According to DFT-r2SCAN, C$_3$N$_6$Y$_2$ (No. 167) has a volume per atom of 16.2 Å³/atom. According to DFT-r2SCAN, CoFe$_6$Mn$_6$Ni$_2$ (No. 8) (remark: doubtful: the cell isn't fully relaxed) has a volume per atom of 12.6 Å³/atom. According to DFT-HSE06, MgPt$_6$Sc (No. 123) has a volume per atom of 15.3 Å³/atom. At the PET-OMAD-S (machine-learned potential) level, InNbTa (No. 107) shows a volume per atom of 18.8 Å³/atom.